We ran SCAN0 on thallium lithium bismuth chloride (TlLi$_{2}$BiCl$_{6}$) (#148) (at 0.5 GPa) and found that its computed minimum direct energy gap is 5.080 eV.

When ReRuFeAl intermetallic (#216) is calculated with LDA, the DOS near E$_{F}$ (about ±0.2 eV) is 1.025 states/eV per atom, the mean magnitude of the group velocity on the Fermi surface is 2.128 10⁵ m/s, the spin polarization near E$_{F}$ is 67.78 % and the max. atomic spin moment m$_{s}$ is 1.228 μ_B.

When calcium mercury oxide (Ca$_{3}$HgO) (#221) is calculated with HSE06, the computed E$_{g}$ is 0.00 eV.

When LaLuPBi (R3m) is calculated with GGA-PBEsol, the mean atomic volume is 27.3 Å³/atom.

We ran EAM (force field) on Co$_{2}$NiCu intermetallic (#99) and found that its elastic modulus C$_{44}$ is 102.2 GPa, its polycrystalline Poisson's ratio ν (Hill average) is 0.314, its aggregate compressional wave velocity V$_{P}$ is 5.310 km s⁻¹, its v$_{t}$ (polycrystal) is 2.764 km s⁻¹ and its Debye temperature from elastic wave velocities is 411.0 K.

When Ti$_{2}$Si$_{2}$O$_{7}$ (#12) (+1.5% [010] uniaxial strain) is calculated with LDA, the computed E$_{g}$ is 0.00 eV.

We ran GGA-PBEsol on Cd$_{5}$ZnS$_{3}$Te$_{3}$ (#8) and found that its mean atomic volume is 27.8 Å³/atom.

When MgIn2Se2Te2 (C2) (-3.6% biaxial strain in the (001) plane, other dimensions held) is calculated with OFR2, the computed minimum direct energy gap is 1.234 eV.

We ran r²SCAN on iron gallium germanide (Fe$_{6}$GaGe) (#187) and found that its DOS near E$_{F}$ (about ±0.2 eV) is 0.541 states/eV per atom, its spin polarization near E$_{F}$ is -27.81 % and its max. atomic spin moment m$_{s}$ is 2.622 μ_B.

We ran HSE06 on In$_{5}$AlAs$_{3}$Sb$_{3}$ (#38) and found that its DOS near E$_{F}$ (about ±0.4 eV) is 0.284 states/eV per atom.

When scandium indium aluminum nitride (ScIn$_{2}$Al$_{2}$N$_{5}$) (#160) is calculated with LDA (remark: doubtful: it includes the strain energy of another functional's geometry), the E$_{form}$ is -1.23 eV/atom.

When YAuOS (#67) is calculated with r²SCAN, the mean atomic volume is 17.6 Å³/atom.